r²SCAN gives a Ga atom (bonded to 4 O; 2.94 Å from the defect) at an O vacancy holding one H (charge -1; as H on metal; the missing O was bonded to 4 In; nearest metals In at 2.1 Å, In at 2.2 Å, In at 2.3 Å, In at 2.4 Å and Ga at 2.7 Å) in amorphous In-Ga oxide (In:Ga = 2:1) (remark: such values missed their lab check; a learned potential made the glass; it may ionize in a larger cell; metals trap two of the electrons, and in HSE06 such forms are almost never as stable as charge +1) a ⁷¹Ga QCC (C_Q) of 21.0 MHz and an asymmetry parameter of the nuclear quadrupole interaction of 0.19. HSE06 on r2SCAN geometries gives a Ga atom (bonded to 4 O; 3.95 Å from the defect) at an O vacancy holding one H (charge +1; as H on metal; the missing O was bonded to 3 Ga; nearest metals Ga at 1.7 Å, Ga at 1.9 Å, Ga at 2.8 Å, Ga at 2.9 Å and Ga at 3.2 Å) in glassy Ga2O3 (remark: such values missed their lab check; a learned potential made the glass) a ⁷¹Ga QCC (C_Q) of 17.8 MHz. LAK on r2SCAN geometries predicts that a Ga atom (bonded to 4 O at 1.82 to 1.94 Å) in a-In-Ga-O (cation ratio In:Ga = 3:1) (non-defective cell, melt-quench realization 8) (remark: such values missed their lab check; a learned potential made the glass) has a ⁷¹Ga QCC (C_Q) of 17.6 MHz. r2SCAN with semicore states gives a Ga atom (bonded to 4 O at 1.82 to 1.88 Å) (the 3rd highest in coupling of 3 such) in amorphous mixed oxide of indium, gallium and zinc in the atomic proportions 1:4:1 (non-defective cell, melt-quench realization 4) (remark: such values missed their lab check; a learned potential made the glass) a ⁷¹Ga QCC (C_Q) of 16.0 MHz. LAK on r2SCAN geometries gives a Ga atom (bonded to 4 O; 3.42 Å from the defect) at interstitial H (charge +1; as a hydroxyl; nearest metals Ga at 2.4 Å, Zn at 2.4 Å, Ga at 2.7 Å, Ga at 2.7 Å and Zn at 2.9 Å) in a-Ga-Zn-O (cation ratio Ga:Zn = 1:1) (remark: such values missed their lab check; a learned potential made the glass; includes a lasting rearrangement of the glass) a ⁷¹Ga QCC (C_Q) of 22.6 MHz. LAK on r2SCAN geometries predicts that a Ga atom (bonded to 4 O at 1.81 to 1.86 Å) in a-Ga-Zn-O (cation ratio Ga:Zn = 2:1) (non-defective cell, melt-quench realization 8) (remark: such values missed their lab check; a learned potential made the glass; the sign means little, as η is near 1) has a ⁷¹Ga QCC (C_Q) of 9.7 MHz. r²SCAN predicts that a Ga atom (bonded to 4 O; 2.37 Å from the defect) at an O vacancy (charge 0; the missing O was bonded to 2 Ga and 1 Zn; nearest metals Zn at 1.5 Å, Ga at 1.9 Å, Ga at 2.4 Å, Zn at 3.2 Å and Zn at 3.4 Å) in a-Ga-Zn-O (cation ratio Ga:Zn = 1:2) (remark: such values missed their lab check; a learned potential made the glass) has a ⁷¹Ga QCC (C_Q) of 19.9 MHz and an asymmetry parameter of the nuclear quadrupole interaction of 0.48. HSE06 on r2SCAN geometries gives a Ga atom (neighbours O at 1.84, 1.87, 1.87 and 1.92 Å; nearest metal In at 3.17 Å; 2.46 Å from the defect) at interstitial H (charge +1; as a hydroxyl; nearest metals Zn at 2.4 Å, Ga at 2.5 Å, Zn at 2.5 Å, In at 2.9 Å and In at 3.1 Å) in amorphous mixed oxide of indium, gallium and zinc in the atomic proportions 3:2:1 (remark: such values missed their lab check; a learned potential made the glass) a ⁷¹Ga QCC (C_Q) of 15.3 MHz and an asymmetry parameter of the nuclear quadrupole interaction of 0.48. HSE06 on r2SCAN geometries predicts that a Ga atom (bonded to 4 O; 3.99 Å from the defect) at an O vacancy holding one H (charge -1; as H on metal; the missing O was bonded to 1 In and 3 Ga; nearest metals Ga at 1.7 Å, Ga at 1.9 Å, Ga at 2.2 Å, In at 2.5 Å and Ga at 3.4 Å) in a-In-Ga-O (cation ratio In:Ga = 1:2) (remark: such values missed their lab check; a learned potential made the glass; it may ionize in a larger cell; metals trap two of the electrons, and in HSE06 such forms are almost never as stable as charge +1) has a ⁷¹Ga QCC (C_Q) of -22.9 MHz. r²SCAN gives a Ga atom (bonded to 4 O; 3.18 Å from the defect) at an O vacancy holding one H (charge -1; as H on metal; the missing O was bonded to 1 In, 1 Ga and 1 Zn; nearest metals Ga at 1.7 Å, In at 2.2 Å, Zn at 2.4 Å, Zn at 3.1 Å and Zn at 3.2 Å) in amorphous mixed oxide of indium, gallium and zinc in the atomic proportions 1:1:2 (remark: such values missed their lab check; a learned potential made the glass; it may ionize in a larger cell; metals trap two of the electrons, and in HSE06 such forms are almost never as stable as charge +1) a ⁷¹Ga QCC (C_Q) of -15.1 MHz and an asymmetry parameter of the nuclear quadrupole interaction of 0.65. HSE06 on r2SCAN geometries gives a Ga atom (bonded to 4 O; 3.87 Å from the defect) at an O vacancy holding two H (charge 0; as two H on metals; the missing O was bonded to 1 In and 2 Ga; nearest metals In at 1.9 Å, Ga at 2.0 Å, Ga at 2.5 Å, Ga at 3.2 Å and Ga at 3.6 Å) in amorphous mixed oxide of indium, gallium and zinc in the atomic proportions 2:3:1 (remark: such values missed their lab check; a learned potential made the glass; includes a lasting rearrangement of the glass) a ⁷¹Ga QCC (C_Q) of 11.5 MHz. LAK on r2SCAN geometries gives a Ga atom (bonded to 4 O; 3.71 Å from the defect) at an O vacancy holding one H (charge -1; as H on metal; the missing O was bonded to 1 In, 1 Ga and 1 Zn; nearest metals Ga at 1.8 Å, Zn at 2.1 Å, In at 2.6 Å, Zn at 3.0 Å and Ga at 3.2 Å) in amorphous mixed oxide of indium, gallium and zinc in the atomic proportions 1:2:1 (remark: such values missed their lab check; a learned potential made the glass; it may ionize in a larger cell; metals trap two of the electrons, and in HSE06 such forms are almost never as stable as charge +1; the sign means little, as η is near 1) a ⁷¹Ga QCC (C_Q) of -17.2 MHz. LAK on r2SCAN geometries predicts that a Ga atom (bonded to 4 O at 1.81 to 1.86 Å) (the higher in coupling of 2 such) in a-Ga-Zn-O (cation ratio Ga:Zn = 5:1) (non-defective cell, melt-quench realization 4) (remark: such values missed their lab check; a learned potential made the glass) has a ⁷¹Ga QCC (C_Q) of -19.1 MHz. r2SCAN with semicore states predicts that a Ga atom (bonded to 4 O at 1.82 to 1.94 Å) in amorphous In-Ga-Zn oxide (In:Ga:Zn = 1:3:6) (defect-free, quenched sample 7) (remark: such values missed their lab check; a learned potential made the glass) has a ⁷¹Ga QCC (C_Q) of 20.7 MHz. HSE06 on r2SCAN geometries predicts that a Ga atom (bonded to 4 O; 3.41 Å from the defect) at an O vacancy holding two H (charge 0; as two H on metals; the missing O was bonded to 3 In and 1 Ga; nearest metals Ga at 1.9 Å, In at 2.3 Å, In at 2.4 Å, In at 2.8 Å and Zn at 3.3 Å) in low-density a-InGaZnO4 (ρ = 5.53 g/cm³) (remark: such values missed their lab check; a learned potential made the glass; includes a lasting rearrangement of the glass) has a ⁷¹Ga QCC (C_Q) of -12.3 MHz. HSE06 on r2SCAN geometries gives a Ga atom (bonded to 4 O; 2.39 Å from the defect) at an O vacancy with one H 4.1 Å away (charge +1; as H on metal; the missing O was bonded to 3 Ga; the metals nearest to the vacant site are Ga at 2.2 Å, Ga at 2.6 Å, Ga at 2.9 Å, Ga at 3.1 Å and Ga at 3.1 Å) in a-In-Ga-O (cation ratio In:Ga = 1:5) (remark: such values missed their lab check; a learned potential made the glass; the sign means little, as η is near 1) a ⁷¹Ga QCC (C_Q) of -16.6 MHz.